Simulation summary

1. Cl-doped Σ7 (321)[-111] symmetric tilt grain boundary in bcc Mo, areal solute density 1/0.93 nm⁻²: DFT (r2SCAN) (remark: this method missed its lab check) segregation energy from a substitutional site in bulk Mo (negative if bound) (most stable site) -2.21 eV